{"compound": "NiCoLa2", "space_group": "P-3m1", "system": "(1+1) SL", "method": "WC", "remark": "doubtful: it includes the strain energy of another functional's geometry", "formation energy [eV/atom]": -0.04}
{"compound": "V4W", "space_group": "I4/m", "method": "GGA-PBEsol", "formation energy [eV/atom]": -0.03}
{"compound": "AlB2-type lutetium diboride", "method": "SCAN", "calculated bandgap energy [eV]": 0.00}
{"compound": "Pt3Co3Ru2Nb4", "space_group": "R-3m", "system": "(2+2) SL", "method": "GGA-PBEsol", "average volume per atom [Å3/atom]": 14.6}